Computed values

## gaseous RhOBr⁺, quartet, cation of: bromooxorhodium
r²SCAN-D4//ωB97X-D3(BJ) results
remark: the doublet is spin-contaminated, so the true gap may differ much; a ground state's spin is unsure
E$_{elec}$(S = 1/2) − E$_{elec}$(S = 3/2): 0.14 eV

## gaseous Co(NH2)⁺, quartet, cation of: amidocobalt
PBE0-D3(BJ)//ωB97X-D3(BJ) results
remark: the doublet is spin-contaminated, so the true gap may differ much
E$_{elec}$(S = 1/2) − E$_{elec}$(S = 3/2): 0.56 eV

## gaseous CuO2, name: copper dioxide
PBE0-D3(BJ)//ωB97X-D3(BJ) results
remark: the doublet is spin-contaminated, so the true gap may differ much; a ground state's spin is unsure
E$_{elec}$(S = 1/2) − E$_{elec}$(S = 3/2): 0.08 eV

## gaseous Hf(MeCp)2⁻, quartet, anion of: bis(methylcyclopentadienyl)hafnium
r²SCAN-D4//ωB97X-D3(BJ) results
remark: more diffuse functions might bind the anion more
E$_{elec}$(S = 1/2) − E$_{elec}$(S = 3/2): 0.22 eV

## gaseous Rh(Me-amd)⁻, quartet, anion of: (N,N'-dimethylacetamidinato)rhodium
B2GP-PLYP-D3(BJ)//ωB97X-D3(BJ) results
remark: the doublet is spin-contaminated, so the true gap may differ much; a ground state's spin is unsure
E$_{elec}$(S = 1/2) − E$_{elec}$(S = 3/2): 0.12 eV

## gaseous RhF5⁺, quartet, cation of: rhodium pentafluoride
B2GP-PLYP-D3(BJ)//ωB97X-D3(BJ) results
E$_{elec}$(S = 1/2) − E$_{elec}$(S = 3/2): 1.05 eV

## gaseous NiOI, name: iodooxonickel
B2GP-PLYP-D3(BJ)//ωB97X-D3(BJ) results
remark: the doublet is spin-contaminated, so the true gap may differ much
E$_{elec}$(S = 1/2) − E$_{elec}$(S = 3/2): 0.14 eV

## gaseous TaH⁺, quartet, cation of: tantalum monohydride
ωB97M-V//ωB97X-D3(BJ) results
remark: the doublet is spin-contaminated, so the true gap may differ much
E$_{elec}$(S = 1/2) − E$_{elec}$(S = 3/2): 0.32 eV

## gaseous VO(OiPr)⁻, quartet, anion of: isopropoxooxovanadium
B2GP-PLYP-D3(BJ)//ωB97X-D3(BJ) results
remark: the doublet is spin-contaminated, so the true gap may differ much
E$_{elec}$(S = 1/2) − E$_{elec}$(S = 3/2): 0.41 eV

## gaseous MoCl2(NCMe)2⁺, quartet, cation of: bis(acetonitrile)dichloromolybdenum
B2GP-PLYP-D3(BJ)//ωB97X-D3(BJ) results
E$_{elec}$(S = 1/2) − E$_{elec}$(S = 3/2): 0.33 eV

## gaseous WCpH2, name: (cyclopentadienyl)dihydridotungsten
ωB97M-V//ωB97X-D3(BJ) results
remark: a ground state's spin is unsure
E$_{elec}$(S = 1/2) − E$_{elec}$(S = 3/2): 0.11 eV

## gaseous Re(OH)3⁻, quartet, anion of: trihydroxorhenium
ωB97M-V//ωB97X-D3(BJ) results
E$_{elec}$(S = 1/2) − E$_{elec}$(S = 3/2): 0.18 eV

## gaseous RhCl2Br⁺, quartet, cation of: bromodichlororhodium
PBE0-D3(BJ)//ωB97X-D3(BJ) results
remark: a ground state's spin is unsure
E$_{elec}$(S = 1/2) − E$_{elec}$(S = 3/2): 0.22 eV

## gaseous MoF2Cl2⁻, quartet, anion of: dichlorodifluoromolybdenum
PBE0-D3(BJ)//ωB97X-D3(BJ) results
remark: the doublet is spin-contaminated, so the true gap may differ much
E$_{elec}$(S = 1/2) − E$_{elec}$(S = 3/2): 0.54 eV

## gaseous MoBr4⁻, quartet, anion of: molybdenum tetrabromide
r²SCAN-D4//ωB97X-D3(BJ) results
remark: the doublet is spin-contaminated, so the true gap may differ much
E$_{elec}$(S = 1/2) − E$_{elec}$(S = 3/2): 0.50 eV

## gaseous FeI2(CO)2⁻, quartet, anion of: dicarbonyldiiodoiron
B2GP-PLYP-D3(BJ)//ωB97X-D3(BJ) results
remark: spin-contaminated
E$_{elec}$(S = 1/2) − E$_{elec}$(S = 3/2): 0.27 eV

## gaseous MoHF3⁻, quartet, anion of: trifluorohydridomolybdenum
ωB97M-V//ωB97X-D3(BJ) results
E$_{elec}$(S = 1/2) − E$_{elec}$(S = 3/2): 0.24 eV

## gaseous IrCl2Br⁺, quartet, cation of: bromodichloroiridium
ωB97M-V//ωB97X-D3(BJ) results
remark: a ground state's spin is unsure
E$_{elec}$(S = 1/2) − E$_{elec}$(S = 3/2): 0.01 eV

## gaseous Mo(O)Me, name: methyloxomolybdenum
ωB97M-V//ωB97X-D3(BJ) results
remark: the doublet is spin-contaminated, so the true gap may differ much
E$_{elec}$(S = 1/2) − E$_{elec}$(S = 3/2): 0.41 eV

## gaseous NiF3, name: nickel trifluoride
B2GP-PLYP-D3(BJ)//ωB97X-D3(BJ) results
remark: an electronic state is unsure
E$_{elec}$(S = 1/2) − E$_{elec}$(S = 3/2): 0.54 eV

## gaseous RuBr2(CO)⁺, quartet, cation of: dibromo(carbonyl)ruthenium
B2GP-PLYP-D3(BJ)//ωB97X-D3(BJ) results
remark: a ground state's spin is unsure
E$_{elec}$(S = 1/2) − E$_{elec}$(S = 3/2): -0.06 eV

## gaseous TiClBr⁻, quartet, anion of: bromochlorotitanium
r²SCAN-D4//ωB97X-D3(BJ) results
remark: a ground state's spin is unsure; the ion may have a lower form
E$_{elec}$(S = 1/2) − E$_{elec}$(S = 3/2): 0.22 eV

## gaseous Ru(CO)⁺, quartet, cation of: carbonylruthenium
r²SCAN-D4//ωB97X-D3(BJ) results
remark: the doublet is spin-contaminated, so the true gap may differ much
E$_{elec}$(S = 1/2) − E$_{elec}$(S = 3/2): 0.47 eV